Simulation summary

| compound | space group | theory | hole effective mass (harmonic mean over directions) [m0] |
|---|---|---|---|
| trigonal ordered In0.25Sc0.5Al0.25N | P3m1 | PBE | 0.833 |
| monoclinic Al2BGaN4 | Pm | PBEsol | 0.764 |